First-principles data

[DFT-HSE06] diamond cubic Si (space group Fd-3m), Au on Si's site next to Se on Si's site, charge +2, spin 1/2, about Cs symmetry, nucleus: Si with 3 Si at 2.32 to 2.35 Å and 1 Au at 2.41 Å, with the most spin (remark: the isotropic part lacks core polarization): smallest-magnitude principal value of the ²⁹Si hyperfine tensor = -37.4 MHz, intermediate-magnitude principal value of the ²⁹Si hyperfine tensor = -38.4 MHz, largest-magnitude principal value of the ²⁹Si hyperfine tensor = -131 MHz
[DFT-HSE06] 4H-SiC, substitutional arsenic impurity at the silicon site paired with silicon on the carbon site (AsSi–SiC), 4H polytype, charge 0, spin 1/2, on the hexagonal site of C and the quasi-cubic site of Si, about Cs symmetry, nucleus: Si with 3 Si at 2.16 to 2.18 Å and 1 As at 2.21 Å, part of the defect, 2.21 Å from the atom with the most spin (remark: this charge is never the stable one; rough, as it's sensitive to the k-mesh; the isotropic part lacks core polarization): smallest-magnitude principal value of the ²⁹Si hyperfine tensor = -22.0 MHz, intermediate-magnitude principal value of the ²⁹Si hyperfine tensor = -24.1 MHz, largest-magnitude principal value of the ²⁹Si hyperfine tensor = -26.8 MHz